DFT results

r²SCAN gives the monoclinic CaNdMgTaO6 (10-1) surface in Pc, monoclinic a surface energy of 1.53 J m⁻².
r²SCAN gives the monoclinic YNb3O9 (10-2) surface in P2_1/m, monoclinic a surface energy of 0.86 J m⁻².
r2SCAN+rVV10 predicts that the orthorhombic BaAg2SiTe4 (031) surface in I222, orthorhombic has a surface energy of 0.47 J m⁻².
r²SCAN gives the cubic Sn6SiO8 (331) surface in F-43m, cubic a surface energy of 0.42 J m⁻².
r2SCAN+rVV10 gives the monoclinic ErBiCl6 (001) surface in C2, monoclinic a surface energy of 0.08 J m⁻².
r²SCAN gives the orthorhombic Sr2BiO4 (011) surface in Pbam, orthorhombic a surface energy of 0.64 J m⁻².
r²SCAN gives the orthorhombic Fe13Pt3 (211) surface in Amm2, orthorhombic a surface energy of 2.31 J m⁻².
r²SCAN predicts that the cubic ScTaRu2 (110) surface in Fm-3m, cubic has a surface energy of 2.55 J m⁻².
r²SCAN gives the cubic perovskite SrNbO3 (110) surface in Pm-3m, cubic a surface energy of 1.49 J m⁻².
GGA-PBEsol gives the MAX-phase chromium aluminum carbide (10-10) surface (no spin) a surface energy of 2.31 J m⁻².
r²SCAN predicts that the orthorhombic Tm5Al2O2 (121) surface in Imma, orthorhombic has a surface energy of 1.08 J m⁻².
r²SCAN predicts that the monoclinic Sc6Te2S (001) surface in P2_1/c, monoclinic has a surface energy of 0.98 J m⁻².
r²SCAN gives the monoclinic Cu2In2SeS3 (20-1) surface in C2, monoclinic a surface energy of 0.51 J m⁻².
r2SCAN+rVV10 gives the rhombohedral Zr2GeTe (01-15) surface in R3m, rhombohedral a surface energy of 1.17 J m⁻².
r²SCAN predicts that the zircon-type lutetium orthovanadate (310) surface has a surface energy of 0.85 J m⁻².
r²SCAN predicts that the (10-13) surface of MnCu4In in P63mc has a surface energy of 1.51 J m⁻².
r²SCAN predicts that the triclinic Ni7PdGe8 (110) surface in P-1, triclinic (no spin) has a surface energy of 1.38 J m⁻².
r²SCAN gives the orthorhombic K2Zn6O7 (110) surface in Pnnm, orthorhombic a surface energy of 1.00 J m⁻².
r²SCAN predicts that the monoclinic ordered Mg0.8Zn0.2O (31-2) surface in C2/m, monoclinic has a surface energy of 1.03 J m⁻².
r2SCAN+U predicts that the alpha-manganese dioxide (100) surface has a surface energy of 1.02 J m⁻².
r²SCAN predicts that the monoclinic Sr5Al6 (40-1) surface in C2/m, monoclinic has a surface energy of 0.54 J m⁻².
r²SCAN gives the orthorhombic Cs2MgS2 (130) surface in Ibam, orthorhombic a surface energy of 0.21 J m⁻².
r2SCAN+rVV10 gives the hexagonal Hf6RePb2 (21-30) surface in P-62m, hexagonal a surface energy of 1.75 J m⁻².
r²SCAN predicts that the (151) surface of Tc2Co in Cmcm has a surface energy of 2.77 J m⁻².